Simulation summary

| formula | symmetry | functional | elastic stiffness coefficient c44 [GPa] | highest spin magnetic moment among all atomic sites [μB] | MAE per atom (> 0 for easy axis) [meV/atom] | magneto-crystalline anisotropy energy (MAE) per volume (positive values favour an easy axis) [MJ/m³] | orbital moment of the most magnetic element [μB] | Poisson's ratio (Voigt–Reuss–Hill average) |
|---|---|---|---|---|---|---|---|---|
| HfFe5 | F-43m | DFT (PBEsol) | 100.4 | 2.771 | 0.000 | 0.000 | 0.053 | 0.295 |